Computed values

[HSE06] La substitution for Hf at the (-111) twin boundary in m-HfO2, charge -1, one solute atom per 1.32 nm² (remark: not checked against measurements; no finite-size charge correction; the two grains differ in potential): segregation energy from a substitutional site in bulk HfO2 (negative if bound) (most stable site) = -1.23 eV
[HSE06-D3(BJ)//r2SCAN+rVV10 with a ωB97M-V cluster correction] (101)-oriented alpha-cristobalite SiO2 with a silanol number of 4.9 OH/nm2 (all single silanols), reaction O-Ga(NMe2)2* + NH3 → O-Ga(NH2)(NMe2)* + HNMe2 (co-reactant's ligand exchange; following O-H* + Ga(NMe2)3 → O-Ga(NMe2)2* + HNMe2; the grafted Ga is bonded to one O and one OH of the surface), 1.63 nm² cell (remark: r2SCAN+rVV10 missed its lab check on barriers; a barrierless path may exist; a higher saddle may lie on the way; the saddle covers only a later part of the step; the saddle covers only part of the step): reverse barrier (from the adsorbed products) = 0.23 eV